Computed values

orthorhombic ZrSi₂ (space group Cmcm), Ni replacing Zr (NiZr), chemical-potential range limited by precipitation of the pure elements or by vacancies forming spontaneously, without other compounds as competing phases by optB86b-vdW on r2SCAN geometries (remark: not checked against measurements) -> Ni impurity formation energy in the Zr-rich limit, referenced to bulk Ni 2.79 eV, Ni impurity formation energy in the Si-rich limit, referenced to bulk Ni 0.78 eV
alpha-GaN, vacancy-Zn pair (VGa–ZnGa), spin-polarized, total moment 1 μB at charge state +1 and 0 μB at charge state 0 by DD-r2SCAN (remark: the same atoms are lower as another defect; such values missed their lab check) -> lattice relaxation energy in charge state +1, starting from the relaxed structure of charge state 0 0.61 eV, electron–phonon coupling strength (Huang–Rhys factor) in charge state +1, from the geometry of charge state 0 15, 1D effective phonon energy ħΩ, charge +1, +1/0 CCD 35 meV, lattice relaxation energy in charge state 0, starting from the relaxed structure of charge state +1 0.70 eV, electron–phonon coupling strength (Huang–Rhys factor) in charge state 0, from the geometry of charge state +1 16, 1D effective phonon energy ħΩ, charge 0, +1/0 CCD 37 meV
hexagonal TaB₂ (space group P6/mmm), interstitial Cl diffusion, fast-diffusion direction, little anisotropy, 1 bar Cl₂ atmosphere, dilute-limit model excluding compound formation by r2SCAN + harmonic transition-state theory (remark: not checked against measurements; the real crystal is probably full of vacancies, unlike this ideal one; the small cell strains the interstitial, raising its energy; the small cell strains the saddle, raising its energy) -> log10 P (permeability in atoms/m/s, T = 100 °C) -147.1, log10 P (permeability in atoms/m/s, T = 400 °C) -74.0, log10 P (permeability in atoms/m/s, T = 800 °C) -39.9
clean Ru(0001) surface, O atom (bonded to C, and to Ru of the surface) of intact adsorbed Ru(acac)3, areal coverage of 0.63 per square nanometer by r2SCAN ΔSCF on r2SCAN+rVV10 geometries (remark: its lab check passed, but had no case like this; partly dissociated, with a bond stretched by over 18%) -> O 1s core-level binding energy (CLBE, Fermi-level reference, aligned to one measured peak) 530.59 eV
amorphous In-Ga-Zn oxide (In:Ga:Zn = 1:2:1), O atom (bonded to 2 In, 1 Ga and 1 Zn; 3.79 Å from the defect) at interstitial H (charge -1; as a hydroxyl; nearest metals In at 2.7 Å, In at 2.9 Å, Ga at 3.1 Å, Ga at 3.2 Å and In at 3.2 Å) by r2SCAN (remark: such values missed their lab check; a learned potential made the glass; metals trap two of the electrons, and in HSE06 such forms are almost never as stable as charge +1; includes a lasting rearrangement of the glass) -> ¹⁷O QCC (C_Q) -0.72 MHz, η (EFG) 0.27
an extra Pd atom in amorphous Mo2C, relaxed from the largest voids, mean over sites by r2SCAN (remark: a learned potential made the glass) -> electrons lost by Pd at its resting site (Bader analysis) -0.50 e, V_Bader(Pd) at the energy minimum 15.4 Å3, local moment on the Pd atom at its resting site 0 μB, first-neighbour distance of the Pd atom at its local energy minimum 2.18 Å
unsupported 8-cation-layer HfO₂ (110) slab cleaved from the tetragonal P42/nmc phase, pristine surface, indexed using lattice parameters 3.6, 3.6 and 5.2 Å by r2SCAN+rVV10 (remark: not checked against measurements; it may have no barrier to the lower form; only metastable; the k-mesh can miss a band edge) -> electron affinity from the bulk band edge for the surface with the higher vacuum level 3.03 eV, electron affinity χ of the lower-E_vac face, referenced to the bulk conduction band minimum 2.96 eV
amorphous oxide with a metal composition of In:Ga:Zn = 1:4:1, Ga atom (bonded to 4 O; 3.08 Å from the defect) at interstitial H (charge -1; as H on metal; nearest metals Zn at 1.7 Å, Zn at 1.7 Å, Ga at 2.6 Å, Ga at 3.1 Å and In at 3.3 Å) by r2SCAN (remark: such values missed their lab check; a learned potential made the glass; usually not the lowest form at this charge) -> NQCC C_Q for Ga-71 17.5 MHz, η (EFG) 0.66